Simulation summary

HSE06 ΔSCF on r²SCAN+rVV10 geometries run on hydroxylated wurtzite ZnO(10-10), with 3.0 terminal OH, 3.0 bridging OH and 3.0 H2O per nm², surface Zn atom (bonded to 4 O, and to O of the adsorbate; 1.3 Å below the adsorbate-free surface's top heavy atom) beside reacted hexafluoroacetylacetone (enol) (split into C5HF6O2 (on Zn) and H (on O)), coverage 0.75 per nm² (remark: its lab check passed, but had no case like this; its calibration, in a metal, may not carry over; other products may be lower) finished: EB(Zn 2p3/2) (adsorbate-free surface E_vac = 0, calibrated to one experimental line) = 1026.21 eV
r²SCAN ΔSCF on r²SCAN+rVV10 geometries run on OH-terminated amorphous InGaZnO4 (6.9 OH nm⁻²), surface Zn atom (bonded to 4 O; 2.5 Å below the adsorbate-free surface's top heavy atom; one of 2 alike) beside the adsorbed product of the step O-InCl2* + H2O → O-InCl(OH)* + HCl (earlier: InCl3 monomer binds at O-H and loses Cl as HCl), adsorption density 0.86 nm⁻² (remark: its lab check passed, but had no case like this; one small patch, and a learned potential made the glass; the surface is metastable, as it has a lower form; its calibration, in a metal, may not carry over; the product may have lower forms) finished: EB(Zn 2p3/2) (adsorbate-free surface E_vac = 0, calibrated to one experimental line) = 1025.69 eV
r²SCAN ΔSCF on r²SCAN+rVV10 geometries run on AlN(0001), with three F for every four top Al atoms, Zn atom (in C2H5Zn; bonded to C, and to 3 F of the surface) of reacted ZnEt2 (split into C2H5Zn (on F) and C2H5 (on Al)), coverage 1.00 per nm² (remark: its lab check passed, but had no case like this; the slab has an unscreened polarization field; the slab's own field lowers the top's lines by roughly 0.55 eV against the substrate's; its calibration, in a metal, may not carry over; other products may be lower) finished: EB(Zn 2p3/2) (adsorbate-free surface E_vac = 0, calibrated to one experimental line) = 1027.88 eV
RPBE ΔSCF on r²SCAN+rVV10 geometries run on clean Rh(111) surface, Zn atom (bonded to 3 Rh of the surface) of the adsorbed product of the step ZnEt* → Zn* + Et* (earlier: ZnEt2 dissociates at its bond to Et), adsorption density 1.01 nm⁻² (remark: its lab check passed, but had no case like this; its calibration, in a metal, may not carry over; the product may have lower forms) finished: Zn 2p3/2 binding energy (referenced to the Fermi level, calibrated to one measured line) = 1021.05 eV